DFT results

Compound, Symmetry, Functional, Volume [Å³ per atom]
SrZrP2, R-3m, DFT (r2SCAN), 23.1
orthorhombic La3Pd4Zn4, "Immm, orthorhombic", r²SCAN+rVV10, 20.1
rhombohedral Ba3Y4O9, "R32, rhombohedral", DFT (r2SCAN), 17.1
triclinic Ca16N8TeF7, "P-1, triclinic", hybrid DFT (HSE06), 17.0